Computed values

Crystal  Case  Theory  Remark  Result
bare α-Al2O3(0001)  surface O atom (bonded to 5 Al; 2.2 Å below the adsorbate-free surface's top heavy atom; one of 2 alike) beside reacted SiF2 (split into Si (on O) and 2 × F (on Al)), coverage 0.73 per nm²  r²SCAN+rVV10  other products may be lower  shortest O–Al bond 1.86 Å; d<sub>max</sub>(O–Al) 2.12 Å
tetragonal (P42/nmc) Hf0.5Zr0.5O2 with Ce on 6.25% of the cation sites  clamped to the polar phase's (111) plane at -2% biaxial strain, in its own lowest orientation, one quasi-random Hf15Zr15Ce2O64 cell  r2SCAN  not checked against measurements; the tetragonal cell is distorted, and is tetragonal only on average  pseudocubic lattice parameter, shortest axis 5.146 Å; second-longest pseudocubic lattice parameter 5.154 Å; largest of the three pseudocubic cell lengths 5.321 Å
coincidence interface of C54 TiSi2(001) with Si-terminated 3C-SiC(111)  3:7 commensurate surface cells, twist angle 10.7°, in-plane strains of 1.6% and 1% in SiC, axes chosen so that a < b < c  r²SCAN+rVV10  not checked against measurements; an idealized interface  work of separation for cleavage within the TiSi<sub>2</sub>, with its interfacial layer left attached 3.30 J m-2
non-crystalline In–Ga–Zn oxide with [In]:[Ga]:[Zn] = 4:1:1  Ga atom (bonded to 5 O; 2.96 Å from the defect) at an O vacancy holding one H (charge -1; as H on metal; the missing O was bonded to 2 In and 2 Ga; nearest metals Ga at 1.8 Å, Ga at 2.2 Å, In at 2.3 Å, In at 2.3 Å and Ga at 3.4 Å)  HSE06 on r²SCAN geometries  such values missed their lab check; a learned potential made the glass; the structure isn't a minimum in HSE06; it may ionize in a larger cell; metals trap two of the electrons, and in HSE06 such forms are almost never as stable as charge +1  C_Q (e²qQ/h) of ⁷¹Ga 24.5 MHz
SiH<sub>2</sub>OCH(CH<sub>2</sub>N(CH<sub>3</sub>)<sub>2</sub>)(CH<sub>3</sub>)* + H* formation from SiH<sub>3</sub>OCH(CH<sub>2</sub>N(CH<sub>3</sub>)<sub>2</sub>)(CH<sub>3</sub>)* on (100)-oriented, nickel-terminated δ-Ni<sub>2</sub>Si (axes chosen so that b < a < c)  -  harmonic transition-state theory on optB88-vdW//rev-vdW-DF2  the same calculation in rev-vdW-DF2 missed its lab check on barriers; it probably has a faster way to split  base-10 logarithm of the forward reaction rate constant in s⁻¹ at 200 °C 13.0; base-10 logarithm of the forward reaction rate constant in s⁻¹ at 300 °C 13.0; base-10 logarithm of the forward reaction rate constant in s⁻¹ at 400 °C 13.1; common logarithm of the rate constant of the back reaction in s⁻¹ per site, at 300 °C and unit coverages 12.6; log10 of the reactive sticking coefficient at 300 °C 0.0
non-crystalline In–Ga–Zn oxide with [In]:[Ga]:[Zn] = 3:2:1  O vacancy (charge +1; the missing O was bonded to 3 In; nearest metals In at 2.1 Å, In at 2.4 Å, In at 3.2 Å, In at 3.3 Å and Ga at 3.5 Å)  HSE06  not checked against measurements; a learned potential made the glass; it may ionize in a larger cell  energy above the average of the two neighbouring charge states (positive values indicate a form that is never stable) 0.62 eV
AlN(0001), with NH2 on three in four of the top Al atoms and NH3 on the rest  reaction N-H* + Mo(NMe2)4 → N-Mo(NMe2)3* + HNMe2 (Mo(NMe2)4 = tetrakis(dimethylamido)molybdenum), 1.00 nm² cell  HSE06-D3(BJ)//r²SCAN+rVV10  not checked against measurements; a structure isn't fully relaxed; the polar slab has an unscreened field  overall reaction energy, separated reactants to separated products -0.23 eV
gas-phase ion-pair formation e⁻ + SH(OEt) → SH⁻ + OEt⁺ (rearranged) + e⁻  -  r²SCAN-D4//ωB97X-D3(BJ)  not checked against measurements  reaction threshold energy from thermochemistry at 0 K 6.53 eV
methylated a-SiO<sub>2</sub> (SiOCH model) with 2.8 Si-CH<sub>3</sub> and 1.4 OH per nm²  reaction O-H* + HfCp2Me2 → O-Hf(C5H5)2Me* + CH4 (HfCp2Me2 = bis(cyclopentadienyl)dimethylhafnium), 1.45 nm² supercell  ωB97M-V//r²SCAN+rVV10  not checked against measurements; one patch of a glass that a learned potential made; the slab may have a lower form  energy of the adsorbed products relative to the separated reactants -2.84 eV; overall reaction energy, separated reactants to separated products -2.66 eV; byproduct desorption energy, E<sub>des</sub> 0.18 eV
near-interface B–H complex (B on the Si site) in SiO<sub>2</sub>/Si(001)  3.7 Å deep in Si, measured from interface 1  HSE06  one site in one model; the passivant doesn't stay bonded at the defect; its depth differs with its charge; this method missed its lab check  isotropic 29Si hyperfine parameter at the most spin-polarized atom in charge state -1 -178.5 MHz
pristine W(110)  reaction [CH2O]* + Mo(NtBu)2(NMe2)2 → NMe2* + [CH2O]Mo(NtBu)2(NMe2)* (Mo(NtBu)2(NMe2)2 = bis(tert-butylimido)bis(dimethylamido)molybdenum) at a full inhibitor layer of trimethoxy(propyl)silane (bound by Si(nPr)(OMe)3 → SiC5H13O2* + CH2O* + ½ H2; 2.0 per nm²), less one molecule per cell,, at a gas pressure of 10 Pa, in a 1.48 nm² simulation cell  transition-state theory on rev-vdW-DF2//r²SCAN+rVV10  not checked against measurements; an unconfirmed saddle; the product can fall back, so it assumes a further step that takes 1 s; the reference layer relaxed to a lower form; with estimated vibrations  log10 of the net rate per site in s⁻¹ at 150 °C, ignoring competing reactions -2.7; log10 of the net rate per site in s⁻¹ at 250 °C, ignoring competing reactions -5.6; log10 of the net rate per site in s⁻¹ at 350 °C, ignoring competing reactions -7.8
Si  Ta<sub>Si</sub>, lowest-energy configuration for each charge state  DD-r²SCAN  -  relaxation volume in charge state 0 10.2 Å3; minimum dE_f/dε over defect orientations for biaxial tensile strain in the (001) plane, charge state 0 -99 meV/%; biaxial strain coefficient of the defect formation energy ((001) plane, tensile positive), highest value over all orientations, charge state 0 -41 meV/%; rate of change of the formation energy with uniaxial-stress tensile strain along [110], q = 0, lowest value over orientations -46 meV/%; strain derivative of the defect formation energy for uniaxial stress along [110] (tensile strain positive), charge state 0, maximum over defect orientations -19 meV/%